{"compound": "Sc3NiAl5", "space_group": "P31m", "system": "neutral Al vacancy (9-fold site), 27-atom cell", "method": "r2SCAN", "average outward displacement of the defect's nearest neighbors [angstrom]": -0.024, "maximum host-atom displacement [angstrom]": 0.056}
{"compound": "tetragonal intermetallic TiTaWAl", "space_group": "#99", "system": "(110) surface, 9.2 Å film", "method": "LDA", "D(E) averaged from about 0.2 eV below to about 0.2 eV above EF [states/eV per atom]": 0.819}
{"compound": "monoclinic intermetallic Ti₃CuAl₂", "space_group": "#10", "system": "(001) surface, 6.8 Å film", "method": "vdW-DF3-opt2", "D(E) averaged from about 0.2 eV below to about 0.2 eV above EF [states/eV per atom]": 1.242}
{"compound": "Zr2NiZn3", "space_group": "P63/mmc", "method": "HISS", "calculated energy gap [eV]": 0.00}
{"compound": "Ta5Mo4", "space_group": "I4/mmm", "method": "PET-OMat-S (machine-learned potential)", "elastic modulus C44 [GPa]": 59.55, "ν_VRH": 0.357, "polycrystalline P-wave velocity [km s⁻¹]": 4.713, "isotropic aggregate VS [km s⁻¹]": 2.225, "Debye characteristic temperature from elastic data [K]": 289.7}
{"compound": "hexagonal LaCu₃Ge₂ (lanthanum copper germanide)", "space_group": "#194", "method": "vdW-DF3-opt1", "calculated energy gap [eV]": 0.00}
{"compound": "orthorhombic BaZnCl₄ (barium zinc chloride)", "space_group": "#60", "system": "neutral native Cl interstitial, 24-atom cell", "method": "SOGGA", "calculated largest energy gap near the Fermi level [eV]": 3.223, "calculated HOMO-LUMO energy gap ΔEHL [eV]": 0.677}
{"compound": "tetragonal intermetallic Ti₄Rh₅Al", "space_group": "#123", "system": "(110) surface, 4.1 Å film", "method": "HSE06", "remark": "doubtful: it includes the strain energy of another functional's geometry", "surface energy σ [J m-2]": 2.08}